First-principles data

Calculations on a 2D sheet of I4LiY (P2/m) (1 layer thick) with HSE06+D3 yield a calculated smallest direct gap of 3.300 eV.